First-principles data

Compound & System & Functional & Remark & Core-level O 1s binding-energy shift (relative to O bonded to H and C in gaseous MeOH) [eV] & Initial-state part of the O 1s shift (relative to O bonded to H and C in gaseous MeOH) [eV] & Final-state (screening) part of the O 1s shift (relative to O bonded to H and C in gaseous MeOH) [eV] \\
\hline
a-Ta$_{2}$O$_{5}$ with OH coverage of 4.7 nm⁻² & O atom (bonded to H and C, and to Ta of the surface) of intact adsorbed MeOH, surface concentration Γ = 0.79 nm⁻² & r2SCAN ΔSCF on r2SCAN+rVV10 geometries & not checked against measurements; one small patch, and a learned potential made the glass; the surface is metastable, as it has a lower form & -0.30 & 1.61 & -1.91 \\